Calculations on Al1 Ta2 (P6_3/mmc) with DFT (r2SCAN) yield a lowest zone-centre optic mode frequency (negative when imaginary) of 34.16 cm⁻¹.
Calculations on zinc-blende CdTe (F-43m) (+1.5% shear strain between [110] and [001]) with DFT (LDA) yield a calculated minimum direct band gap of 0.605 eV. In experiments on CdTe (F-43m), the band gap is 1.4 eV (p-type electrode).
With hybrid DFT (HSE06), we obtain for Co1 Ni1 Zr2 (P2_1/m) (at 12 GPa) an atomic volume of 15.0 Å3/atom.
Calculations on ordered ScAl0.5In0.5 (Fm-3m) with r2SCAN+SOC yield an atomic volume of 20.8 Å3/atom.
Calculations on Br3 Zn1 (C2) with hybrid DFT (HSE06) (remark: doubtful) yield a CBM effective mass of 1.93 m_e.
Calculations on K1 S2 Y1 (R-3m) with DFT (r2SCAN) yield a unit cell dimension a of 4.043 Å, a lattice parameter c of 21.95 Å, a density of 3.081 g cm⁻³, a mean nearest-neighbour (NN) spacing of 2.872 Å, a d_min(K–first shell) of 3.189 Å and a first-shell K bond distance (max.) of 3.189 Å. Measurements on it find a = 4.022, c = 21.85 Å (α-NaFeO2 type).
Calculations on Cd1 Hg2 Mg1 S4 (Cm) with DFT (r2SCAN) yield a density of 5.535 g cm⁻³, a mean nearest-neighbour (NN) spacing of 2.506 Å, a unit cell dimension a of 13.66 Å, a cell length b of 4.146 Å, a lattice parameter c of 7.167 Å and an angle between the a and c axes of the conventional cell of 100.1 degrees.
With DFT (LDA), we obtain for Al3 Cu2 (P-3m1) a density of electronic states g(E) within roughly 0.4 eV on either side of the Fermi level of 0.249 states/eV per atom.
Calculations on Pb1 Ti2 Zn1 (P4/mmm) with hybrid DFT (HSE06) yield a Θ_D (elastic) of 354.1 K.
Calculations on Al3 Pt1 Ru2 (P4/mmm) with WC yield a formation energy per atom of -0.80 eV atom⁻¹.
Calculations on BaSrNi2O6 (Fm-3m) with DFT (r2SCAN) (remark: doubtful: the cell and its end members may not have kept one structure) yield a formation energy referenced to the Pm-3m phases of SrNiO3 and BaNiO3 of 9.138 meV per atom.
With hybrid DFT (HSE06), we obtain for Ge2 Ru6 Sn1 Zr3 (Immm) a formation energy per atom of -0.86 eV atom⁻¹.